DFT results

Q: What does transition-state theory on HSE06-D3(BJ)//r2SCAN+rVV10 give for the reaction [C4H9S]* + HfCl4 → Cl* + [C4H9S]HfCl3* at a full inhibitor layer of butanethiol (bound by BuSH + OH* → C4H9S* + H2O; 3.1 per nm²), less one molecule per cell, on amorphous Ta2O5 with 4.7 OH per 100 Å² of surface (A = 1.27 nm², P = 10 Pa) (remark: not checked against measurements; an unconfirmed saddle; one patch of a glass that a learned potential made; the product can fall back, so it assumes a further step that takes 1 s; the slab has a lower form; with estimated vibrations)?
A: The log10 of the net rate per site in s⁻¹ at 150 °C, ignoring competing reactions is 0.8, the log10 of the net rate per site in s⁻¹ at 250 °C, ignoring competing reactions is 0.7 and the log10 of the net rate per site in s⁻¹ at 350 °C, ignoring competing reactions is 0.6.

Q: What does optB88-vdW//rev-vdW-DF2 give for the reaction MoOBr2* → MoOBr* + Br* on Mo(110) (remark: this method puts whole depositions too far uphill)?
A: The reaction energy relative to isolated adsorbed species, without coadsorbate interactions is -0.80 eV.

Q: What does ωB97M-V//PBE0-D3(BJ) give for gaseous [V(SH)4]2 (remark: a ground state's spin is unsure)?
A: The EBS − ET (broken-symmetry singlet vs triplet) is 0.5 kJ/mol.

Q: What does r2SCAN-D4//ωB97X-D3(BJ) give for an intermediate of the gas-phase ligand exchange ZnCl2 + Al(CH3)3 → Zn(CH3)Cl + Al(CH3)2Cl (singlet, with both the old and the new bonds) (remark: not checked against measurements)?
A: The H − H(separated reactants) at 298 K is -104.2 kJ/mol.

Task: estimate the BEEF-vdW on rescaled rev-vdW-DF2 geometries result for one germanium atom replacing a host atom 5.2 Å beneath the (100) face of ferromagnetic nickel (remark: the same calculation in rev-vdW-DF2 missed its lab check on pure metals).
Answer: Ge-on-Ni substitutional formation energy E_form with chemical potentials from the elemental solids (Ni ferromagnetic) -0.82 eV

Task: estimate the HSE06 on r2SCAN geometries result for a Zn atom (bonded to 3 O; 2.37 Å from the defect) at interstitial H (charge +1; as a hydroxyl; nearest metals Zn at 2.4 Å, Zn at 2.4 Å, Zn at 2.4 Å, Zn at 2.5 Å and Zn at 2.5 Å) in non-crystalline In-Zn oxide of metal composition In:Zn = 1:5 (remark: such values missed their lab check; a learned potential made the glass).
Answer: ⁶⁷Zn quadrupolar coupling constant C_Q 49.7 MHz

Task: estimate the r2SCAN ΔSCF result for an O atom (neighbours Zn at 1.90 Å (which has 4 O), In at 2.12 Å (5 O), Zn at 2.17 Å (5 O), In at 2.18 Å (6 O)) in amorphous In-Zn oxide (In:Zn = 1:3) (defect-free, quenched sample 3) (remark: not checked against measurements; a learned potential made the glass).
Answer: O 1s core-level binding energy shift relative to the O average in the defect-free film 0.22 eV

Q: What does HSE06 on r2SCAN+rVV10 geometries give for a slab model of the orthorhombic Pca21 ZrO2 (011) surface (free-standing, 5 cation layers) (bulk P ∥ c, clean slab) (remark: not checked against measurements)?
A: The ΔE_bulk of the parent phase relative to the m-phase (P21/c) is 62.7 meV per cation.

Task: estimate the r2SCAN+rVV10 result for wz-Al0.67Sc0.33N with a cation-site La concentration of 16.7% ((0001) epitaxial film, +3% biaxial strain, alloy modeled by one Al24Sc16La8N48 SQS, polarization reversal of 48 formula units along the lowest path found without constraints) (remark: not checked against measurements).
Answer: polarization switching barrier 23.5 meV per formula unit

Task: estimate the r2SCAN result for tetragonal (P42/nmc) Hf0.5Zr0.5O2 doped with 6.25 at.% Ti (cation basis) (-3% biaxial strain relative to the polar phase's (001) plane, lowest-energy orientation for this phase, one Hf15Zr15Ti2O64 SQS cell) (remark: the same calculation in r2SCAN+rVV10 missed its lab check; the tetragonal cell is distorted, and is tetragonal only on average).
Answer: direction-averaged clamped-strain static permittivity 32.0, mechanically clamped static dielectric constant in the film's thickness direction, with the fourfold axis in that direction 18.3, lowest principal static dielectric constant at constant strain 18.2, middle eigenvalue of the static dielectric tensor at fixed strain 34.6 and highest principal static relative permittivity at constant strain 43.1

Q: What does r2SCAN+rVV10 give for monoclinic Hf0.5Zr0.5O2, space group P21/c, doped with cadmium (9.38% of cation sites) and containing 4.69% compensating oxygen vacancies (stress-free, Zr15Hf14Cd3O61 SQS supercell, one configuration)?
A: The average AIM (Bader) charge of Cd is 1.33 e, the average AIM (Bader) charge of Hf is 2.71 e, the average AIM (Bader) charge of Zr is 2.68 e and the average AIM (Bader) charge of O is -1.35 e.

Q: What does optB88-vdW//rev-vdW-DF2 give for Ti(N(CH3)2)2(NH2)Cl2 adsorbed on N/Ti-terminated TiN(100) (remark: the same calculation in rev-vdW-DF2 missed its lab check)?
A: The formation energy referenced to solid Ti and gas-phase CH4, NH3, HCl and H2 is -4.66 eV.

Q: What does r2SCAN on HSE06 geometries give for Zn on Si's site next to a vacancy of Si in diamond cubic Si (Fd-3m) (charge -2, spin 1, about C3v symmetry) (remark: such values missed their lab check; not corrected for spin contamination)?
A: The axial ZFS DSS from the spin-spin interaction alone is 520 MHz and the magnitude of the transverse zero-field splitting from dipolar spin-spin coupling alone is 0.00 MHz.

Q: What does r2SCAN give for an In atom (bonded to 5 O; 2.51 Å from the defect) at interstitial H (charge -1; as a hydroxyl; nearest metals In at 2.5 Å, Zn at 2.5 Å, In at 2.8 Å, Ga at 2.9 Å and In at 3.0 Å) in a-InGaZnO4 (low density, 4.75 g/cc) (remark: such values missed their lab check, which had only other elements; a learned potential made the glass; metals trap two of the electrons, and in HSE06 such forms are almost never as stable as charge +1)?
A: The indium-115 quadrupolar coupling C_Q is 186 MHz and the quadrupole asymmetry parameter η is 0.38.

Q: What does HSE06 on r2SCAN geometries give for an O atom (bonded to 1 In, 1 Ga and 1 Zn; 3.16 Å from the defect) at interstitial H (charge +1; as a hydroxyl; nearest metals Zn at 2.4 Å, Zn at 2.4 Å, In at 2.7 Å, In at 3.4 Å and Ga at 3.5 Å) in amorphous 2:2:1 indium-gallium-zinc oxide (remark: such values missed their lab check; a learned potential made the glass)?
A: The ¹⁷O C_Q is 6.17 MHz.

Task: estimate the ωB97M-V//ωB97X-D3(BJ) result for the vapor-phase elimination of atomic Cl from TiCl3(NSi2H6) to give TiCl2(NSi2H6) (remark: not checked against measurements).
Answer: energy required to break the bond at T = 0 K 3.87 eV

Q: What does r2SCAN give for wz-GaN with a cation-site In concentration of 33.3% ((0001) epitaxial film, +3% biaxial strain, alloy modeled by one Ga32In16N48 SQS, polarization reversal of 48 formula units along the lowest path found without constraints) (remark: not checked against measurements)?
A: The polarization switching barrier is 91.0 meV per formula unit.

Task: estimate the HSE06 + transition-state theory with a kT/h prefactor result for threefold-coordinated Si atom bonded to two Si and one O, close to the interface of HfO2/SiO2 on Si(001) (0.6 Å into the Si from interface 1, the upper (001) face of Si against SiO2, total charge +1, reaction: Si-H + H on an anion → bare Si + H2) (remark: one path at one site in one model; this method missed its lab check).
Answer: log10 of the ZPE-corrected forward rate constant in s⁻¹ at 125 °C 10.6, log10 of the ZPE-corrected forward rate constant in s⁻¹ at 400 °C 11.8, zero-point-corrected log10 of the reverse reaction rate in s⁻¹ at 125 °C 9.8 and zero-point-corrected log10 of the reverse reaction rate in s⁻¹ at 400 °C 11.3

Task: estimate the r2SCAN+rVV10 result for the etch step (*N)2(*NH)Si(OH) + H2O(g) → (*N)2Si(OH)2···*NH2 (H2O adding across the Si-N back bond (to *NH), with a neighbouring group of the surface as the proton's relay) on β-Si3N4(0001) (OH: 6.0 nm⁻², NH: 6.0 nm⁻²) (1.50 nm² supercell) (remark: one edge is a state of the slab's back; the surface is metastable, as it has a lower form).
Answer: highest occupied orbital energy of the initial slab on the absolute vacuum scale -6.62 eV and slab LUMO energy vs. vacuum before the reaction step -1.99 eV

Q: What does harmonic transition-state theory on r2SCAN+rVV10//rev-vdW-DF2 give for AlH(CH3)2* → AlH(CH3)* + CH3* on acac-precovered, Al-terminated θ-CuAl2(001) (2.2 acac/nm²) (1.83 nm² cell, acac: acetylacetonate) (remark: the same calculation in rev-vdW-DF2 missed its lab check on clean surfaces' barriers; the layer has a lower arrangement that the search missed; the surface itself rearranges; counts from the reactant's rearranged layer)?
A: The log10 of the reactive sticking coefficient at 300 °C, neglecting site blocking by the layer is 0.0.

Q: What does PBE0-D3(BJ)//ωB97X-D3(BJ) give for the reaction ReH2(g) + e⁻ → ReH⁻(g) + H(g) (remark: not checked against measurements; a ground state's spin is unsure)?
A: The thermochemical reaction threshold ΔE(0 K) is 1.91 eV.

Task: estimate the LC-ωPBE-D3(BJ)/SMD//B3LYP-D4 result for the aqueous cleavage of the Si-Si bond of Si(SiH3)(NH2)(OH)-SiH3 (a cluster model of silicon with nitrogen) by water (pure water, 3 explicit water molecules added, via the associative pathway) (remark: this method missed its lab check).
Answer: activation free energy at 25 °C (largest rise from the reactants or any earlier minimum) 66.7 kJ/mol and decadic logarithm of the Eyring–Polanyi rate per bond in s⁻¹ at 25 °C in neat water 1.1

Task: estimate the r2SCAN+rVV10 result for wurtzite Al0.67Sc0.33N doped with Mg on 6.25% of cation sites and charge-compensated by vacancies on 2.08% of the N sites (stress-free, Al29Sc16Mg3N47 SQS supercell, one configuration).
Answer: static k value perpendicular to the c-axis at fixed strain 9.58 and εzz (static, z ∥ c) at constant strain 13.40

Task: estimate the optB88-vdW//rev-vdW-DF2 result for the reaction C6H6* → cyclo[CCHCHCHCHCH]* + H* on Si-terminated tetragonal MoSi2(112) precovered with 16.9 Si per nm² (1.24 nm² surface supercell) (remark: the same calculation in rev-vdW-DF2 missed its lab check on clean surfaces' barriers; the layer has a lower arrangement that the search missed; the surface itself rearranges; counts from the reactant's rearranged layer; the top may be too high, as its layer is in a higher form than the reactant's).
Answer: transition-state level on the energy profile, with the gas-phase reactant as zero 0.73 eV and transition-state energy relative to that on the clean surface, both referenced to the gas phase 0.29 eV